Calculated properties

formula	symmetry	functional	remark	mixing energy relative to BaCaZn and BaCaCd in the Cmcm structure [meV atom⁻¹]
ordered BaCaZn0.25Cd0.75	Cm	r2SCAN	-	3.845
ordered BaCaZn0.5Cd0.5	Pm	PET-OMAD-S (machine-learned potential)	-	4.817
ordered BaCaZn0.75Cd0.25	Cm	vdW-DF-C09	doubtful: it includes the strain energy of another functional's geometry	3.387